DFT results

PET-OMat-S (machine-learned potential) predicts that rhombohedral Co3Si4V (R3) has a compression modulus of 186 GPa. PBEsol gives cubic Al6ScTi (Fm-3m) a compression modulus of 101 GPa. PBEsol predicts that NbRhGe (F-43m) has a compression modulus of 192 GPa. PBEsol predicts that tetragonal AuSiSr (I-4m2) has a compression modulus of 68 GPa. PET-MAD-S 1.6 (machine-learned potential) predicts that rhombohedral AgBr6Na (R-3) (remark: doubtful: the cell is unstable against strain in DFT) has a compression modulus of 18 GPa. PET-MAD-S 1.6 (machine-learned potential) predicts that orthorhombic P2TaV (Pmc21) has a compression modulus of 153 GPa. PET-OMat-S (machine-learned potential) gives tetragonal CoFeSi2Sr (I-4m2) a compression modulus of 73 GPa. PBEsol predicts that MgGeN2 (R3m) has a compression modulus of 138 GPa. PBEsol predicts that triclinic CuHg2InS3Te (P1) has a compression modulus of 60 GPa. PET-OMAD-S+D3(BJ) (machine-learned potential) predicts that triclinic BiBr2S2Sb (P-1) has a compression modulus of 35 GPa. PET-OMAD-S (machine-learned potential) gives Cu5Ag (P-6m2) a compression modulus of 146 GPa. PBEsol gives NaLiCdI4 (P2/m) a compression modulus of 15 GPa. PET-OMat-S (machine-learned potential) predicts that tetragonal Ga2InNaS4 (I4/m) has a compression modulus of 28 GPa. HSE12s predicts that monoclinic AcLaS4Tl2 (P2/m) has a compression modulus of 41 GPa. PBEsol predicts that rhombohedral AlCa2Mg3 (R-3m) has a compression modulus of 36 GPa. PBEsol gives HfAu4Zn3 (P4/mmm) a compression modulus of 142 GPa.